First-principles data

Q: What does ωB97X-D3(BJ) give for gaseous WCp(CO)2(NO)⁺ (doublet, cation of: dicarbonyl(cyclopentadienyl)(nitrosyl)tungsten)?
A: The C-W-N angle is 90 degrees and the Cp-W-N angle is 126 degrees.

Q: What does r2SCAN on r2SCAN+rVV10 geometries give for the reaction Si-N + NH3 → Si-NH2 + H-N of one molecule with one Si-N bond in non-crystalline Si4O5N2 (mean from a sample of 3 typical bonds) (remark: the same calculation in r2SCAN+rVV10 missed its lab check on reaction energies; a learned potential made the glass; at some sites the attacked bond doesn't fully break)?
A: The reaction energy (from the free gas and the empty glass, negative if favourable) is 2.04 eV.

Q: What does RPBE on rescaled PBEsol geometries give for a surface step running in the [011] direction on the (100) facet with aluminum termination of cubic ruthenium aluminide [No. 221] (vicinal (2 -1 1), 4.2 Å terraces, step height one layer, no reconstruction, stoichiometric, lowest-energy PBEsol edge termination at mid-range μ, minimum edge CN = 6 on Al) (remark: such dipoles came out smaller than the few measured ones)?
A: The step dipole moment per period (positive if it lowers the work function) is -0.632 D.

Task: estimate the rev-vdW-DF2 on r2SCAN+rVV10 geometries result for one N2 molecule in non-crystalline SiBCN with 8 atom % H (represented by Si28B24N54C8H10) (remark: not checked against measurements; the glass is a bond-switching model; for the intact gas, which may also react with the glass; in some cells counted from a lower form of the glass, or what the saddle joins is unconfirmed, or the top is approximate, as no saddle converged).
Answer: barrier to diffusion (highest point of the easiest path through the glass, relative to the lowest site, median over 5 cells) 1.75 eV

Task: estimate the PBEsol (partly with r2SCAN force constants) + T-matrix and Boltzmann transport result for Sb_Ga in corundum-type gallium(III) oxide (1 × 10²⁰ neutral defects per cubic centimeter) (remark: the same calculation in r2SCAN missed its lab check).
Answer: mean phonon-defect scattering rate (1.5 THz) 1.6 ns⁻¹, mean phonon-defect scattering rate (2 THz) 6.4 ns⁻¹, mean phonon-defect scattering rate (3 THz) 110 ns⁻¹, mean phonon-defect scattering rate (4 THz) 83 ns⁻¹, mean phonon-defect scattering rate (6 THz) 53 ns⁻¹ and mean phonon-defect scattering rate (8 THz) 110 ns⁻¹

Task: estimate the RPBE + harmonic transition-state theory on rescaled r2SCAN geometries and vibrations result for nitrogen interstitial migration in cubic aluminum [No. 225] (at 1 bar N2, assuming a dilute solution and no compound formation) (remark: the same calculation in r2SCAN missed its lab check on diffusivities).
Answer: log10 of the permeability in atoms/(m s) (800 °C) 15.9

Q: What does ωB97M-V//ωB97X-D3(BJ) give for gaseous Pd(allyl)F (name: (allyl)fluoropalladium)?
A: The C 2p share of the extra electron's orbital in the relaxed anion is 54 %, the Pd 4d share of the extra electron's orbital in the relaxed anion is 38 %, the F 2p share of the extra electron's orbital in the relaxed anion is 4 % and the root-mean-square radius of the extra electron's orbital in the relaxed anion is 1.9 Å.

Q: What does rev-vdW-DF2//r2SCAN+rVV10 give for the reaction Al(py)* + pyridine(g) → Al(py)2* (py = pyridine) at the added Al atom (originally bonded to 5 F) on alpha-AlF3 (01-12) slab with one surplus AlF3 formula unit on the surface (1.92 nm² surface cell) (remark: not checked against measurements; a state may be metastable; crowded by its periodic images)?
A: The reaction energy of the ligand's uptake is -1.75 eV.

Task: estimate the harmonic transition-state theory on rev-vdW-DF2 result for the reaction H2O* + Br* → HBr* + OH* on Si-terminated tetragonal MoSi2(112) (remark: this method missed its lab check on barriers; a lower minimum lies just before the saddle).
Answer: log10 of the forward rate constant in s⁻¹ (200 °C, per site at unit coverages) 10.2, log10 of the forward rate constant in s⁻¹ (300 °C, per site at unit coverages) 10.4 and log10 of the forward rate constant in s⁻¹ (400 °C, per site at unit coverages) 10.5

Task: estimate the r2SCAN+rVV10 result for the reaction Si-C + HF → Si-F + H-C of one molecule with one Si-C bond in hydrogenated amorphous silicon carbonitride (SiCN:H) with 21% H (modelled as Si46N32C26H28) (at one 1.91 Å bond picked for a low product, with the attacked Si bonded to 2 N and 2 C, and the leaving C to 1 H and 3 Si at angles of 84°, 114° and 122° to the bond, in the product) (remark: the glass is a bond-switching model).
Answer: Bader charge of the attacked Si 3.10 e, Bader charge of the leaving C -1.41 e, Bader charge of the molecule's F -0.88 e and Bader charge of the transferred H -0.01 e

Task: estimate the r2SCAN result for the 13 O atoms (those within 4 Å of the defect) at an O vacancy (charge +2; the missing O was bonded to 3 In; nearest metals In at 2.6 Å, In at 2.6 Å, In at 2.7 Å, In at 3.1 Å and In at 3.5 Å) in amorphous indium gallium zinc oxide with an atomic ratio of In:Ga:Zn = 3:1:1 (remark: not checked against measurements; a learned potential made the glass; without the cell's charged background, about 0.2 eV higher per unit of positive charge).
Answer: mean initial-state O 1s binding-energy shift (relative to the same atoms without the defect) 0.24 eV

Task: estimate the ωB97X-D3(BJ) result for the gas-phase oxidative-addition TS for PtCl2(CO)2 + SiH2Cl2 → Pt(SiH2Cl)Cl3(CO)2 (singlet pathway).
Answer: Si-Cl distance (breaking bond) 2.24 Å, Si-Cl Mayer bond order (breaking bond) 0.85, Pt-Si distance (forming bond) 2.65 Å, Pt-Si Mayer bond order (forming bond) 0.37, Pt-Cl distance (forming bond) 2.48 Å and Pt-Cl Mayer bond order (forming bond) 0.35